DFT results

[optB88-vdW//rev-vdW-DF2] HF/Ir(100) adsorption system (remark: the same calculation in rev-vdW-DF2 missed its lab check on binding energies): ΔG_ads (harmonic approximation, 200 °C, 10 Pa) = 0.62 eV, ΔG_ads (harmonic approximation, 300 °C, 10 Pa) = 0.78 eV, ΔG_ads (harmonic approximation, 400 °C, 10 Pa) = 0.94 eV
[RPBE//rev-vdW-DF2] Pt(CH3)2(CO)2/Pt(111) adsorption system (remark: the same calculation in rev-vdW-DF2 missed its lab check on binding energies): ΔG_ads (harmonic approximation, 200 °C, 10 Pa) = 0.33 eV, ΔG_ads (harmonic approximation, 300 °C, 10 Pa) = 0.61 eV, ΔG_ads (harmonic approximation, 400 °C, 10 Pa) = 0.90 eV
[RPBE//rev-vdW-DF2] Al-terminated NiAl(100) with adsorbed Al(CH3CH(CH2)CH3)2(CH2CHCH2) (remark: the same calculation in rev-vdW-DF2 missed its lab check on binding energies): ΔG_ads (harmonic approximation, 200 °C, 10 Pa) = 0.31 eV, ΔG_ads (harmonic approximation, 300 °C, 10 Pa) = 0.63 eV, ΔG_ads (harmonic approximation, 400 °C, 10 Pa) = 0.95 eV
[RPBE//rev-vdW-DF2] C2H4 adsorbed on Al-terminated D023-ZrAl3(110) (remark: the same calculation in rev-vdW-DF2 missed its lab check on binding energies): ΔG_ads (harmonic approximation, 200 °C, 10 Pa) = 0.66 eV, ΔG_ads (harmonic approximation, 300 °C, 10 Pa) = 0.91 eV, ΔG_ads (harmonic approximation, 400 °C, 10 Pa) = 1.15 eV
[optB88-vdW//rev-vdW-DF2] Al(CH3)2Cp adsorbed on Al/Cu-terminated η2-CuAl(001) (axes b < c < a) (remark: the same calculation in rev-vdW-DF2 missed its lab check on binding energies): ΔG_ads (harmonic approximation, 200 °C, 10 Pa) = -0.20 eV, ΔG_ads (harmonic approximation, 300 °C, 10 Pa) = 0.09 eV, ΔG_ads (harmonic approximation, 400 °C, 10 Pa) = 0.38 eV
[rev-vdW-DF2] Al(CH3CH(CH2)CH3)2Cp adsorbed on Al/Cu-terminated θ-CuAl2(101) (remark: this method missed its lab check on binding energies): ΔG_ads (harmonic approximation, 200 °C, 10 Pa) = 0.03 eV, ΔG_ads (harmonic approximation, 300 °C, 10 Pa) = 0.34 eV, ΔG_ads (harmonic approximation, 400 °C, 10 Pa) = 0.63 eV